According to DFT (PBEsol), a neutral hafnium vacancy (next to 3 Hf, 12 Mo and 1 Zr) in ordered Hf0.75Zr0.25Mo2 (R3m) (36-atom cell, from the pure elements) has a formation energy E_f of 5.77 eV.

According to PET-MAD-S 1.6 (machine-learned potential), a neutral silicon vacancy (next to 3 Mo, 5 Si and 2 W) in W2MoSi6 (Fmmm) (27-atom cell, from the pure elements) has a formation energy E_f of 1.92 eV.